First-principles data

Crystal  Space group  Theory  Reflectance dip wavelength [nm]  Reflectivity at the dip [%]
ScHfN₂  R3̄m  DFT (r2SCAN)  470  1